DFT results

CH3OH* dissociation to CH2OH* + H* on C6H6/Mo(110) with 1.7 C6H6 species/nm², slab cell with a surface area of 1.75 nm² by r2SCAN+rVV10//rev-vdW-DF2 (remark: the same calculation in rev-vdW-DF2 missed its lab check on clean surfaces' barriers) → ETS − EIS, with the adsorbed reactant as initial state 0.67 eV, reverse activation energy relative to the separately adsorbed products 1.37 eV
reaction AlH2(MeCp)* → AlH2* + (MeCp)* on Al-terminated D023-ZrAl3(110) by RPBE//rev-vdW-DF2 → ETS − EIS, with the adsorbed reactant as initial state 0.59 eV, energy of the activated complex relative to the reactant in the gas phase -0.96 eV
CH3OH* dissociation to CH2OH* + H* on PF3/Ru(0001) with 2.9 PF3 species/nm², slab cell with a surface area of 1.02 nm² by optB88-vdW//rev-vdW-DF2 (remark: the same calculation in rev-vdW-DF2 missed its lab check on clean surfaces' barriers) → ETS − EIS, with the adsorbed reactant as initial state 0.83 eV, reverse activation energy relative to the separately adsorbed products 0.80 eV, ΔΔE_TS (covered − clean, each vs. gas phase) -0.15 eV
Al(CH3)F* dissociation to Al(CH3)* + F* at the (100) surface of rhodium by rev-vdW-DF2 (remark: this method missed its lab check) → ETS − EIS, with the adsorbed reactant as initial state 1.05 eV
reaction Ru(Me-amd)2(CO)2* → Ru(Me-amd)2(CO)* + CO* on Al/Ru-terminated RuAl(110), Me-amd: N,N'-dimethylacetamidinate by RPBE//rev-vdW-DF2 (remark: the barrier may be too low, as DFT didn't follow the whole path) → ETS − EIS, with the adsorbed reactant as initial state 0.07 eV, energy of the activated complex relative to the reactant in the gas phase -0.58 eV
reaction NiCl* → Ni* + Cl* on Ni-terminated δ-Ni2Si(100) (axes b < a < c) precovered with 15.3 Si per nm², slab cell with a surface area of 1.05 nm² by r2SCAN+rVV10//rev-vdW-DF2 (remark: the same calculation in rev-vdW-DF2 missed its lab check on clean surfaces' barriers; a bond is so stretched that an adsorbate may be little more than its pieces; the barrier may be far too high, as the path may not begin at the reactant's lowest pose) → ETS − EIS, with the adsorbed reactant as initial state 0.69 eV
reaction Ni(dmap)2* → Ni(dmap)* + dmap* on Al/Ni-terminated NiAl(110) precovered with 1.8 CH3CH(CH2)CH3 per nm², 1.64 nm² cell, dmap: 1-dimethylamino-2-propoxide by RPBE//rev-vdW-DF2 (remark: the path may rise further; only an estimate, as no saddle converged; DFT didn't follow the whole path) → ETS − EIS, with the adsorbed reactant as initial state 0.27 eV
reaction Pt(CH3)3(Cp)* → Pt(cyclo[CCHCHCHCH])(CH3)3* + H* on Si-terminated PtSi(011) (axes b < a < c) precovered with 3.8 N(CH3)2 per nm², slab cell with a surface area of 1.58 nm² by r2SCAN+rVV10//rev-vdW-DF2 (remark: the same calculation in rev-vdW-DF2 missed its lab check on clean surfaces' barriers) → ETS − EIS, with the adsorbed reactant as initial state 0.84 eV, energy of the activated complex relative to the reactant in the gas phase 0.24 eV